Calculated properties

La23TcO24(SO)(O2)11 (space group Pm) was studied in r2SCAN (remark: the magnetic order is undecided), where its magnetization M equals 0.06 μB per atom.
Within r2SCAN, tetragonal zinc germanium phosphide (space group I$\bar{4}$) is found to have a magnetization M of 0.00 μB per atom.
tetragonal Rh$_2$NbAl (space group P4/mmm) was studied in r2SCAN, where its magnetization M equals 0.00 μB per atom.
Within r²SCAN+rVV10, tetragonal Mg$_4$SbTe$_2$Br (space group I$\bar{4}$2m) is found to have a magnetization M of 0.00 μB per atom.
Within r²SCAN+rVV10, tetragonal CaPt$_4$O$_5$ (space group I4/m) is found to have a magnetization M of 0.00 μB per atom.
triclinic Sn$_5$O$_6$ (space group P$\bar{1}$) was studied in r2SCAN, where its magnetization M equals 0.00 μB per atom.
Within r2SCAN, Ta4BeSi3As4 (space group Pm) is found to have a magnetization M of 0.00 μB per atom.
Within r²SCAN+rVV10, wurtz-stannite Ag$_2$CdGeS$_4$ is found to have a magnetization M of 0.00 μB per atom.
tetragonal Ti$_4$MoSe$_4$ (space group I4/m) was studied in r2SCAN, where its magnetization M equals 0.00 μB per atom.
Within HSE06, triclinic K$_6$Si$_2$H$_5$S$_4$F (space group P1) is found to have a magnetization M of 0.00 μB per atom.
Within r2SCAN, triclinic Cu$_{21}$W$_{11}$Se$_4$S$_{40}$ (space group P1) (remark: the magnetic order is undecided) is found to have a magnetization M of 0.01 μB per atom.
orthorhombic TlHf$_2$Se$_4$ (space group Cmcm) was studied in r²SCAN+rVV10, where its magnetization M equals 0.00 μB per atom.
Within r2SCAN, Ta6BCN (space group P312) is found to have a magnetization M of 0.00 μB per atom.
Lu2MgS4 (space group Fd-3m) was studied in r2SCAN, where its magnetization M equals 0.00 μB per atom.
Sc6Ni15Si7 (space group R3m) was studied in r2SCAN, where its magnetization M equals 0.00 μB per atom.
tetragonal Hf$_4$Cu$_7$ZnSi$_8$ (space group P$\bar{4}$2m) was studied in r2SCAN, where its magnetization M equals 0.00 μB per atom.
orthorhombic ZnTi$_6$N$_4$ (space group Cmcm) was studied in r2SCAN, where its magnetization M equals 0.00 μB per atom.
Within r2SCAN, tetragonal Ba$_2$CeNbN$_4$ (space group P4mm) (remark: the magnetic order is undecided) is found to have a magnetization M of 0.00 μB per atom.
Within B3LYP, monoclinic Ba$_4$WO$_7$ (space group P2$_1$) is found to have a magnetization M of 0.00 μB per atom.
hexagonal GaMo$_3$Te$_3$ (space group P6$_3$/m) was studied in r²SCAN+rVV10, where its magnetization M equals 0.00 μB per atom.
tetragonal Ba$_{10}$Th$_5$Ta$_8$W$_2$N$_{30}$ (space group I4/m) was studied in r2SCAN, where its magnetization M equals 0.00 μB per atom.
orthorhombic Ba$_3$ZnO$_4$ (space group Pmm2) was studied in r2SCAN, where its magnetization M equals 0.00 μB per atom.
Within r²SCAN+U, Li4CoFe3O8 (space group Pmma) is found to have a magnetization M of 1.19 μB per atom.
monoclinic ordered Ga$_{0.5}$Al$_{1.5}$O$_3$ (space group Cm) was studied in HSE06, where its magnetization M equals 0.00 μB per atom.
orthorhombic Sc$_2$PdGe$_6$ (space group Cmce) was studied in BEEF-vdW, where its magnetization M equals 0.00 μB per atom.
ScInB (space group R-3m) was studied in r2SCAN, where its magnetization M equals 0.00 μB per atom.
monoclinic CsCa$_8$Ga$_9$Ta$_2$Si$_6$TeO$_{42}$ (space group C2) was studied in PBEsol, where its magnetization M equals 0.00 μB per atom.
Within LAK, triclinic Mg$_7$Be$_7$Al$_3$Si$_{16}$P$_{31}$ (space group P1) is found to have a magnetization M of 0.00 μB per atom.
Within HSEsol, triclinic Ba$_6$Bi$_5$AuCl$_{30}$ (space group P$\bar{1}$) is found to have a magnetization M of 0.00 μB per atom.
Within r2SCAN, orthorhombic CaY$_3$Si$_4$ (space group Pmmn) is found to have a magnetization M of 0.00 μB per atom.
orthorhombic LiAl$_2$TaW$_2$N$_6$ (space group C222$_1$) was studied in r2SCAN, where its magnetization M equals 0.00 μB per atom.
Within HSE06, triclinic Ti$_8$Ge$_{15}$OsO$_{48}$ (space group P1) is found to have a magnetization M of 0.00 μB per atom.